Simulation summary

Formula & Space group & Case & Method & Calculated width of the largest electronic gap close to EF [eV] & Calculated E_gap (HOMO-LUMO) [eV] \\
\hline
Ga7P6As & R3 & S substituting for P (site 1 of 2), 1 in 12 & HSE & 2.158 & 0.000 \\